Computed values

At the RPBE//r2SCAN+rVV10 level, the reaction SiHCl3(g) → SiCl3* + H* (dissociative adsorption) at two neighbouring atoms of a step's edge (bare Si and bare Si) on stepped 4H-SiC(000-1) surface with bilayer steps, H-terminated except at the reaction site (2.62 nm² simulation cell) (remark: r2SCAN+rVV10 missed its lab check on barriers; a barrierless path may exist; a spin crossing wasn't calculated; a structure isn't fully relaxed; its electronic state is in doubt) shows an activation barrier (from the adsorbed state) of 0.11 eV, a transition-state energy (relative to the separated reactants) of 0.26 eV, a reverse barrier of 2.32 eV and an overall barrier (largest rise from any state to a later one) of 0.26 eV.

At the rev-vdW-DF2//r2SCAN+rVV10 level, the reaction W(CO)6 → W(CO)5* + CO* on bare TiN(100) surface (1.16 nm² periodic slab model) (remark: r2SCAN+rVV10 missed its lab check on barriers) shows an activation barrier (from the adsorbed state) of 0.53 eV and a transition-state energy (relative to the separated reactants) of -0.61 eV.

According to HSE06-D3(BJ)//r2SCAN+rVV10, the etch step CH3Cl(g) → CH3 (on 1 Ge) + Cl (on 1 Ge) (CH3Cl breaking its C-Cl bond) on clean p(2×2)-reconstructed Ge(100) surface with buckled dimers (in-plane supercell area: 1.28 nm2) (remark: not checked against measurements) has an activation barrier (from the adsorbed state) of 0.41 eV, a transition-state energy (relative to the separated reactants) of -0.15 eV, a reverse barrier of 2.18 eV and an overall barrier (largest rise from any state to a later one) of 0.41 eV.

According to RPBE//r2SCAN+rVV10, the etch step (*Si)3SiF + HCl(g) → (*Si)2SiClF + *SiH (HCl breaking the Si-Si back bond) on Si(111):F (1 F per top Si) (lateral cell size: 1.15 nm²) (remark: r2SCAN+rVV10 missed its lab check on barriers) has an activation barrier (from the adsorbed state) of 2.13 eV, a transition-state energy (relative to the separated reactants) of 2.22 eV, a reverse barrier of 1.63 eV and an overall barrier (largest rise from any state to a later one) of 2.22 eV.